Computed values

At the r2SCAN meta-GGA level, La3TlC (111) (Pm-3m) (outermost layer La3Tl, subsurface C) shows a work function of 3.05 eV.

At the HSE06 hybrid DFT level, an Ag interstitial (Ag_i) in AgIn5Se8 (P-42m) shows a transition level above valence band (+1/0) of 1.17 eV and a transition level below conduction band (+1/0) of 0.02 eV.

According to r2SCAN meta-GGA, Ba at infinite dilution in ScPd2Ga (Fm-3m) (remark: it replaces Sc) has a change of volume of 22.6 Å³ per solute atom.

According to r2SCAN+rVV10, Ga7AlSb8 (110) (F-43m) (outermost layer Ga4Sb4, subsurface Ga3AlSb4, from the bulk band edges) has an electron affinity of 4.14 eV.

At the r2SCAN meta-GGA level, a neutral S vacancy defect (Vac_S) in Mo2S3 (P21/m) (site 2e at 0.97 0.25 0.66, S-rich) shows a formation energy of 2.87 eV.

At the r2SCAN+rVV10 level, TlUO3Cl (P21/m) shows a volume of 20.1 Å³ per atom.

According to r2SCAN meta-GGA, cubic Laves phase SrIr2 (111) (outermost layer Sr, subsurface 3 Ir) has a work function of 1.61 eV.

According to r2SCAN meta-GGA, MgHf3N4 (Pm-3m) has a calculated band gap with spin-orbit coupling of 0.00 eV.